1. C interstitial near the interface of SiO₂ on both c-plane faces of 4H-SiC (model no. 3), 5.4 Å into the 4H-SiC from interface 2, the C face, (000-1), of 4H-SiC against SiO2, bonded to 1 C + 2 Si at charge +2, bonded to 4 Si at charge -2: HSE06 (remark: one site in one model; this method missed its lab check) isotropic C-13 hyperfine coupling of the atom with the most spin (charge state -1) 41.6 MHz